DFT results

| crystal | system | functional | remark | result |
|---|---|---|---|---|
| amorphous Ga-Zn oxide (Ga:Zn = 2:1) | Zn atom (bonded to 4 O at 1.95 to 2.03 Å), defect-free, quenched sample 5 | HSE06 on r2SCAN geometries | such values missed their lab check; a learned potential made the glass | ⁶⁷Zn quadrupole coupling constant (C_Q) 27.8 MHz |
| amorphous gallium-zinc oxide (1:5 Ga:Zn) | Zn atom (bonded to 5 O; to 4 O without the defect; 2.74 Å from the defect) at interstitial H (charge -1; as a hydroxyl; nearest metals Zn at 2.5 Å, Zn at 2.6 Å, Zn at 2.7 Å, Zn at 2.8 Å and Zn at 2.9 Å) | r²SCAN | such values missed their lab check; a learned potential made the glass; metals trap two of the electrons, and in HSE06 such forms are almost never as stable as charge +1; includes a lasting rearrangement of the glass | ⁶⁷Zn quadrupole coupling constant (C_Q) 21.7 MHz; EFG asymmetry parameter η 0.78 |
| amorphous In-Ga-Zn oxide (In:Ga:Zn = 1:1:4) | Zn atom (neighbours O at 1.92, 1.93, 1.97 and 1.99 Å; nearest metal Ga at 3.14 Å; 2.4 Å from the defect) at interstitial H (charge +1; as a hydroxyl; nearest metals Zn at 2.4 Å, Ga at 2.4 Å, Zn at 2.6 Å, In at 2.7 Å and Ga at 3.3 Å) | LAK on r2SCAN geometries | such values missed their lab check; a learned potential made the glass; includes a lasting rearrangement of the glass | ⁶⁷Zn quadrupole coupling constant (C_Q) -10.0 MHz; EFG asymmetry parameter η 0.25 |
| amorphous indium-zinc oxide (2:1 In:Zn) | Zn atom (neighbours O at 1.93, 1.99 and 2.04 Å; H at 1.62 Å; nearest metal Zn at 2.81 Å; 1.62 Å from the defect) at an O vacancy holding one H (charge +1; as H on metal; the missing O was bonded to 2 In and 2 Zn; nearest metals Zn at 1.8 Å, Zn at 2.0 Å, In at 2.1 Å, In at 3.0 Å and In at 3.7 Å) | LAK on r2SCAN geometries | such values missed their lab check; a learned potential made the glass; includes a lasting rearrangement of the glass | ⁶⁷Zn quadrupole coupling constant (C_Q) 35.6 MHz; EFG asymmetry parameter η 0.48 |